DFT results

| Formula | System | Theory | log₁₀[k(200 °C)/s⁻¹] | log₁₀[k(300 °C)/s⁻¹] | log₁₀[k(400 °C)/s⁻¹] |
|---|---|---|---|---|---|
| inward diffusion of H at the Pd(100) surface | 1.6 H atoms/nm², from its most stable site on the surface to that up to 2.15 Å deep, no tunneling | rev-vdW-DF2 + harmonic transition-state theory | 8.5 | 9.3 | 9.8 |